Computed values

At the DFT (r2SCAN) level, In₃La₄ (R3̄) shows a volume of 31.4 Å³/atom. At the r2SCAN+rVV10 level, AuGa₂NaTe₄ (P1) shows a formation energy of -0.43 eV/atom. According to hybrid DFT (HSE06), CdCl₂PtTe₂ (P3̄m1) has an assured density-of-states mass of the electrons in HSE06 of 1.31 mₑ and a least vertical distance from the electrons' band to the next, near its edge, in HSE06, up to 5 eV of 0.59 eV. At the Boltzmann equation in PET-MAD, on a structure that the potential relaxed and DFT didn't level, LiScTiO4 (P4122) (temperature: 300) shows a share of the lattice thermal conductivity that is tunnelling between modes at 300 K by the Boltzmann equation in a learned potential of 21.68 %, a share of the heat-carrying phonons' scattering that is by four-phonon collisions at 300 K by the Boltzmann equation in a learned potential of 9.3 %, a free path beyond which half of the heat is carried at 300 K by the Boltzmann equation in a learned potential of 10.1 nm, a lattice thermal conductivity along a at 300 K by the Boltzmann equation in a learned potential of 4.45 W/(m K), a lattice thermal conductivity along b at 300 K by the Boltzmann equation in a learned potential of 4.45 W/(m K) and a lattice thermal conductivity along c at 300 K by the Boltzmann equation in a learned potential of 5.61 W/(m K). According to r2SCAN+rVV10, the (0001) surface of K2BaMo2O8 (R-3m) has an ionization energy of 5.80 eV. At the DFT (r2SCAN) level, B₄NbSc (P6/mmm) shows a volume of 9.5 Å³/atom. At the hybrid DFT (HSE06) level, GaN₂OP (Cc) shows a volume of 12.6 Å³/atom. According to r2SCAN+rVV10, Ag₃CuSi₂Te₆ (P1) has a lattice thermal conductivity in its best direction at 300 K by the Boltzmann equation in r2SCAN of 0.60 W/(m K). According to DFT (r2SCAN), Si₄TaW (P4/mmm) has a shear modulus of 184 GPa and a Young's modulus of 429 GPa. According to r2SCAN+rVV10, H₂NOSr₄ (R3̄m) has a volume of 19.0 Å³/atom. According to DFT (r2SCAN), SrAl2O(BO3)2 (R-3c) has a bulk modulus of 103 GPa. At the DFT (r2SCAN) level, GaNiTa (Pnma) shows a net magnetic moment of 0.00 μB/atom.